First-principles data

alpha-cristobalite SiO2 [P41212], (001) surface, 5.2 Å film / DFT (PBE) / valence band maximum below the vacuum level: 7.90 eV [measured: SiO2 (amorphous): ionisation energy = 9.4 eV]
Li2GaAlO4 [#12], (010)-oriented surface, 5.7 Å film / PBE+D3(BJ) / valence band maximum below the vacuum level: 6.13 eV
Cd4ZnS3Se2 [#44], (100)-oriented surface, 4.1 Å film / DFT (PBEsol) / valence band maximum below the vacuum level: 5.92 eV
ordered Sn0.5Ge0.5 [#11], (010)-oriented surface, 4.4 Å film, hydrogen-capped / DFT (PBE) / valence band maximum below the vacuum level: 4.92 eV